r2SCAN+SOC run on Pd15SiAl16 [No. 225] finished: density of states within about 0.4 eV of the Fermi level = 0.278 states/eV per atom
DFT-PBEsol run on ordered Ba0.5Ca0.5ZnGe [No. 164], neutral vacancy on the Ca sublattice (V_Ca), supercell of 24 atoms finished: density of states within about 0.4 eV of the Fermi level = 0.430 states/eV per atom
DFT-HSE06 run on In4GaAlSb6 [C2] finished: density of states within about 0.4 eV of the Fermi level = 0.344 states/eV per atom
r2SCAN+SOC run on Nb2WAlC2 [P63mc], neutral Al-on-W antisite, 48-atom cell finished: density of states within about 0.4 eV of the Fermi level = 0.345 states/eV per atom
AM05+SOC run on U2AsN2 [No. 164], substitutional Si on the As site (Si_As), 16.7% Si-doped finished: density of states within about 0.4 eV of the Fermi level = 1.436 states/eV per atom, net spin moment of the cell = 11.39 μB, largest spin moment on one atom = 0.953 μB, largest orbital moment on one atom, in size = 1.518 μB
optPBE-vdW run on Pd8SbP2 [No. 12], substitutional Ag on the Pd site (Ag_Pd) (site 3 of 3), 6.25% Ag-doped finished: density of states within about 0.4 eV of the Fermi level = 0.392 states/eV per atom
DFT-HSE06 run on PtNiGa [No. 2] finished: density of states within about 0.4 eV of the Fermi level = 0.332 states/eV per atom
DFT-PBEsol run on corundum-type dititanium trioxide, substitutional Au on the Ti site (Au_Ti), 25% Au-doped finished: density of states within about 0.4 eV of the Fermi level = 0.652 states/eV per atom
DFT (LDA) run on TiTaIr2 [P4/mmm], Mo substituting for Ta, 1 in 8 finished: density of states within about 0.4 eV of the Fermi level = 0.699 states/eV per atom
DFT-PBEsol run on Zr4GaSi [No. 97], neutral vacancy on the Si sublattice (V_Si), supercell of 24 atoms finished: density of states within about 0.4 eV of the Fermi level = 0.891 states/eV per atom
DFT-r2SCAN run on Y4BiAsTe2 [No. 10], neutral vacancy on the Bi sublattice (V_Bi), supercell of 32 atoms finished: density of states within about 0.4 eV of the Fermi level = 0.448 states/eV per atom
HSEsol run on Y3Ru3Ga8 [No. 12], neutral vacancy on the Y sublattice (V_Y) (12-fold site), supercell of 28 atoms finished: density of states within about 0.4 eV of the Fermi level = 0.429 states/eV per atom